Calculated properties

Task: estimate the r2SCAN result for the orthorhombic Cd1 Mg1 Te3 Zn1 (100) surface in Imm2, No. 44 (8.9 Å thick film).
Answer: surface energy 0.3 J m-2

Task: estimate the PBEsol result for the rhombohedral Co1 Ge2 Pd1 Si2 (11$\bar{2}$0) surface in R3m, No. 160 (5.9 Å thick film).
Answer: surface energy 1.3 J m-2

Task: estimate the PBEsol result for the hexagonal Pt2 Sn1 Y1 (10$\bar{1}$0) surface in P6$_{3}$/mmc, No. 194 (3.9 Å thick film).
Answer: surface energy 1.8 J m-2

Task: estimate the PBEsol result for the (010) surface of WRuCu2Al6 in Amm2 (4.3 Å film).
Answer: surface energy 1.5 J m-2

Task: estimate the HSE12 result for the (100) surface of MgIrGe in P4/nmm (6.1 Å film) (remark: doubtful: it includes the strain energy of another functional's geometry).
Answer: surface energy 1.5 J m-2

Task: estimate the HSE06 result for the tetragonal La1 Pd4 Sn2 (001) surface in P4$_{2}$/mnm, No. 136 (6.3 Å thick film) (remark: doubtful: it includes the strain energy of another functional's geometry).
Answer: surface energy 1.2 J m-2

Task: estimate the r2SCAN result for the hexagonal B4 Ca1 Sc1 (11$\bar{2}$0) surface in P6/mmm, No. 191 (9.5 Å thick film).
Answer: surface energy 2.1 J m-2

Task: estimate the r2SCAN result for the tetragonal Fe2 La2 O3 S2 (100) surface in I4/mmm, No. 139 (7.9 Å thick film) (remark: doubtful).
Answer: surface energy 1.0 J m-2

Q: What does r2SCAN+rVV10 give for the rhombohedral Ag3 Ni3 Sn2 (11$\bar{2}$0) surface in R$\bar{3}$m, No. 166 (10.9 Å thick film) (remark: doubtful: it includes the strain energy of another functional's geometry)?
A: The surface energy is 1.3 J m-2.

Q: What does WC give for the monoclinic Hg1 K1 Se1 (001) surface in C2/m, No. 12 (21.7 Å thick film) (remark: doubtful: it includes the strain energy of another functional's geometry)?
A: The surface energy is 0.1 J m-2.

Task: estimate the PBEsol result for the tetragonal Ag1 Al1 Mg6 (100) surface in I4/mmm, No. 139 (8.9 Å thick film).
Answer: surface energy 0.8 J m-2

Task: estimate the r2SCAN result for the orthorhombic Au2 S4 Sn1 Sr1 (010) surface in I222, No. 23 (11.4 Å thick film).
Answer: surface energy 0.4 J m-2

Task: estimate the AM05 result for the monoclinic lanthanum titanium trioxide (001) surface in C2/m, No. 12 (17.5 Å thick film) (remark: doubtful: it includes the strain energy of another functional's geometry).
Answer: surface energy 1.6 J m-2

Q: What does MACE-MPA-0 (machine-learned potential) give for the tetragonal Ca1 Ni4 Sn6 (001) surface in I$\bar{4}$2m, No. 121 (9.4 Å thick film)?
A: The surface energy is 0.6 J m-2.

Task: estimate the PBEsol result for the tetragonal Mg1 Na1 Sb1 (101) surface in P4/nmm, No. 129 (11.8 Å thick film).
Answer: surface energy 0.7 J m-2

Q: What does MACE-MPA-0 (machine-learned potential) give for the (10-10) surface of Sc3Cu4Si2 in P-62m (16.4 Å film)?
A: The surface energy is 1.7 J m-2.

Task: estimate the PBEsol result for the trigonal F6 Ga1 Ni1 Tl1 (11$\bar{2}$0) surface in P312, No. 149 (7.8 Å thick film).
Answer: surface energy 0.5 J m-2

Q: What does PBEsol give for the monoclinic lead sesquioxide (001) surface in P2$_{1}$/c, No. 14 (14.4 Å thick film)?
A: The surface energy is 0.7 J m-2.

Q: What does vdW-DF-cx give for the triclinic Cu4 Pt7 (010) surface in P$\bar{1}$, No. 2 (9.2 Å thick film) (remark: doubtful: it includes the strain energy of another functional's geometry)?
A: The surface energy is 2.5 J m-2.

Task: estimate the HISS+SOC result for the cubic Cl6 Cs2 K1 Rh1 (110) surface in Fm$\bar{3}$m, No. 225 (11.2 Å thick film) (remark: doubtful: it includes the strain energy of another functional's geometry).
Answer: surface energy 0.2 J m-2

Q: What does SevenNet-l3i5 (machine-learned potential) give for the (101) surface of CrCuAl in P4/nmm (8.3 Å film)?
A: The surface energy is 2.1 J m-2.

Task: estimate the PET-MAD-S 1.6 (machine-learned potential) result for the orthorhombic Y1 Zn6 Zr5 (001) surface in Immm, No. 71 (14.1 Å thick film).
Answer: surface energy 1.8 J m-2

Task: estimate the HSE06 result for the trigonal Ge1 Ni3 Pd1 Si1 (11$\bar{2}$0) surface in P3m1, No. 156 (4.0 Å thick film) (remark: doubtful: it includes the strain energy of another functional's geometry).
Answer: surface energy 1.7 J m-2

Task: estimate the BLYP+D3 result for the orthorhombic silver thioarsenate (100) surface in Pmn2$_{1}$, No. 31 (7.7 Å thick film) (remark: doubtful: it includes the strain energy of another functional's geometry).
Answer: surface energy 0.7 J m-2

Q: What does optB86b-vdW+SOC give for the hexagonal UPt$_{3}$ (10$\bar{1}$0) surface (9.8 Å thick film) (remark: doubtful: it includes the strain energy of another functional's geometry)?
A: The surface energy is 1.9 J m-2.

Q: What does MACE-MPA-0 (machine-learned potential) give for the orthorhombic Ga1 La2 Ni1 Si2 (100) surface in Imm2, No. 44 (4.1 Å thick film)?
A: The surface energy is 1.0 J m-2.

Q: What does PBEsol give for the tetragonal Au1 Pt1 Ti1 (001) surface in P4/nmm, No. 129 (8.5 Å thick film)?
A: The surface energy is 1.9 J m-2.

Q: What does r2SCAN+SOC give for the (110) surface of Zr2Pt2AlBi in I-42d (6.7 Å film) (remark: doubtful: it includes the strain energy of another functional's geometry)?
A: The surface energy is 1.7 J m-2.

Task: estimate the PBEsol result for the (010) surface of CuCdAlS3 in Cm (3.8 Å film).
Answer: surface energy 0.4 J m-2

Task: estimate the r2SCAN+D3(BJ)-ATM+SOC result for the monoclinic Au1 Ga1 S2 (010) surface in Cc, No. 9 (8.4 Å thick film) (remark: doubtful: it includes the strain energy of another functional's geometry).
Answer: surface energy 0.5 J m-2

Q: What does HSE06 give for the rhombohedral ordered In$_{0.5}$Ga$_{0.5}$P$_{0.25}$Sb$_{0.75}$ (11$\bar{2}$0) surface in R$\bar{3}$m, No. 166 (9.9 Å thick film) (remark: doubtful: it includes the strain energy of another functional's geometry)?
A: The surface energy is 0.5 J m-2.

Task: estimate the HSE06 result for the orthorhombic Au1 La1 S1 Sr1 Te2 (010) surface in Cmcm, No. 63 (21.6 Å thick film).
Answer: surface energy 0.5 J m-2